Q: What does HSE06 + spin-orbit coupling give for PdP2 (palladium diphosphide) (#15)?
A: The undoped Seebeck coefficient with scattering by density of states (600 K) is -778 μV/K and the undoped Seebeck coefficient with scattering by density of states (900 K) is -499 μV/K.

Task: estimate the HSE06 + spin-orbit coupling result for CaYCuTe2Se (Cmcm).
Answer: undoped Seebeck coefficient with scattering by density of states (900 K) 29 μV/K

Q: What does HSE06 + spin-orbit coupling give for Ba4Bi3SbO12 (#12)?
A: The undoped Seebeck coefficient with scattering by density of states (600 K) is -926 μV/K.

Q: What does r2SCAN + spin-orbit coupling give for AgZn2F5 (#63)?
A: The undoped Seebeck coefficient with scattering by density of states (900 K) is -996 μV/K.

Task: estimate the r2SCAN + spin-orbit coupling result for La3CuGeS7 (#173).
Answer: undoped Seebeck coefficient with scattering by density of states (900 K) -1024 μV/K

Task: estimate the HSE06 + spin-orbit coupling result for AgCuCdSnSe4 (I-4).
Answer: undoped Seebeck coefficient with scattering by density of states (300 K) -943 μV/K, undoped Seebeck coefficient with scattering by density of states (600 K) -465 μV/K and undoped Seebeck coefficient with scattering by density of states (900 K) -300 μV/K

Task: estimate the HSE06 + spin-orbit coupling result for SrCaZnAsP (#36).
Answer: undoped Seebeck coefficient with scattering by density of states (600 K) -598 μV/K

Q: What does HSE06 + spin-orbit coupling give for ordered Cd0.6Zn0.4Te0.2Se0.8 (#44)?
A: The undoped Seebeck coefficient with scattering by density of states (600 K) is -1005 μV/K.

Q: What does r2SCAN + spin-orbit coupling give for La3CuSiS7 (#173)?
A: The undoped Seebeck coefficient with scattering by density of states (900 K) is -1151 μV/K.

Q: What does r2SCAN + spin-orbit coupling give for Dion–Jacobson layered perovskite CsBa2Nb3O10?
A: The undoped Seebeck coefficient with scattering by density of states (900 K) is -1070 μV/K.

Task: estimate the HSE06 + spin-orbit coupling result for CuHg2GaTe4 (#121).
Answer: undoped Seebeck coefficient with scattering by density of states (300 K) -616 μV/K, undoped Seebeck coefficient with scattering by density of states (600 K) -307 μV/K and undoped Seebeck coefficient with scattering by density of states (900 K) -203 μV/K